Calculated properties

Crystal  Symmetry  System  Theory  Remark  Highest spin magnetic moment among all atomic sites [Bohr magnetons]
Sn<sub>12</sub>SrNa<sub>10</sub>  I-43m  neutral Na antisite on the Sn site (Na<sub>Sn</sub>), 46-atom cell  DFT-PBEsol  doubtful: the result may have an error that comes from the set-up or the analysis  0.082